Calculated properties

r²SCAN run on cubic AuSbSr2 (space group Fm-3m) finished: calculated bandgap energy = 0.84 eV
r²SCAN run on Na2CdCl4 (space group Cmmm), on the lattice of Na2MgCl4 finished: calculated bandgap energy = 4.66 eV
r2SCAN+D3(BJ) run on orthorhombic BaCuS3Y (space group Cmcm) finished: calculated bandgap energy = 1.39 eV
HSE06 run on cubic BrNaO6Ra2 (space group Fm-3m), (001) in-plane biaxial strain of -1% finished: calculated bandgap energy = 2.85 eV
HISS run on rhombohedral CdMg2S2Se (space group R3m), under 8 GPa finished: calculated bandgap energy = 3.31 eV
HISS+SOC run on A15 niobium-germanium, +3% uniaxial deformation along [001] finished: calculated bandgap energy = 0.00 eV; vs expt.: unstrained Nb3Ge (A15, Pm-3n): band gap = 0 eV (a metal, no gap)
HSE06 run on trigonal CGaHfTa (space group P-3m1), (11-20) in-plane biaxial strain of -1% finished: calculated bandgap energy = 0.00 eV
HSE06 run on cubic AlY3 (space group Pm-3m) finished: calculated bandgap energy = 0.00 eV
r²SCAN run on monoclinic Br2CdCl4CsIn (space group C2) finished: calculated bandgap energy = 3.84 eV
DD-r2SCANH run on monoclinic Cs3LaS6Y2 (space group Cm), fixed Cs3LaSc2S6 cell finished: calculated bandgap energy = 3.89 eV
CAM-B3LYP run on SrPdF6 (space group R-3) finished: calculated bandgap energy = 7.96 eV
GGA-PBEsol run on hexagonal SiSn (space group P-6m2), (0001) in-plane biaxial strain of -1% (remark: doubtful: the gap is so narrow that the bands may be crossed or inverted) finished: calculated bandgap energy = 0.10 eV
PBEsol+DMFT run on cubic AsRhTi (space group F-43m) finished: calculated bandgap energy = 0.80 eV
r²SCAN run on monoclinic Mo3SSe4Te (space group Cm) finished: calculated bandgap energy = 0.94 eV
GW (G0W0@HSE06) run on AlGa4PAs4 (space group R3m), at 2 GPa finished: calculated bandgap energy = 2.18 eV
GGA-PBEsol run on MnP-type nickel monosilicide (space group Pnma), -2% uniaxial deformation along [001] finished: calculated bandgap energy = 0.00 eV; vs expt.: unstrained NiSi (Pnma): band gap = 0 eV (metallic, no gap)